* ZrGeO₄ (Cmmm), in the unit cell of ZrSiO₄: PBE theoretical band gap 1.68 eV
* ordered Ba₀.₅Sr₀.₅ZrO₃ (P4/mmm), -1.6% isotropic strain within the (110) plane: PBE (110) out-of-plane strain 1.113 %
* Na₂CdSi (F4̄3m): PET-MAD-S 1.6 (machine-learned potential) longitudinal wave speed c_L in a polycrystal 4.056 km/s, polycrystalline shear wave velocity 2.164 km/s, θ_D^el 263.2 K
* GaB₂N₂P (P3m1), under 5 GPa pressure: PBEsol atomic volume 9.6 A^3/atom
* ordered Ga₀.₇₅Al₀.₂₅P₀.₂₅As₀.₇₅ (R3m): PBEsol hole effective mass (harmonic mean over directions) 0.136 m_0
* Hf3Ni2Al (Fd-3m): PBE E_f -0.45 eV per atom
* Na₂AgBi₃S₆ (C2/m), +0.5% isotropic strain within the (001) plane: r²SCAN electron effective mass m* 0.26 m_0
* ordered Ta₀.₅Nb₀.₅C (C2/m): MACE-MPA-0 (machine-learned potential) (remark: without LO-TO splitting) ω_max(Γ) 680 cm⁻¹
* ordered Ga₀.₄Al₀.₆As (I4̄m2), under 6 GPa pressure: CHGNet 0.3.0 (machine-learned potential) atomic volume 21.6 A^3/atom
* PtFeNi₆ (Fm3̄m), +0.75% isotropic strain within the (001) plane: PET-OMat-S (machine-learned potential) atomic volume 11.7 A^3/atom
* TaTiSi (F4̄3m): LDA (VWN) electronic DOS in a window of about ±0.2 eV centered on the Fermi energy 1.530 states/eV per atom, average Fermi velocity 2.454 10⁵ m/s, spin polarization around the Fermi energy -24.27 %, max. atomic spin moment m_s 0.702 Bohr magnetons
* KZnLaH₆ (P3m1), +3% [0001]/[11̄00] shear strain: PET-MAD-S 1.6 (machine-learned potential) elastic strain energy 1.503 meV per atom, shear stress 1.411 GPa
* GaIn3Sb4 (Amm2), +3.6% uniaxial strain along [010]: r²SCAN atomic volume 34.2 A^3/atom
* LiCaCu₄ (Cmmm): AM05 atomic volume 15.3 A^3/atom
* In2O (Pn-3m): MS2 atomic volume 20.9 A^3/atom
* AlB₃N₄ (Imm2), under 3 GPa pressure: r2SCAN+D3(BJ) a-axis lattice constant 2.621 Å, lattice parameter b 12.52 Å, c-axis lattice parameter 4.677 Å, density ρ 2.498 g/cm³, mean nearest-neighbour (NN) spacing 1.490 Å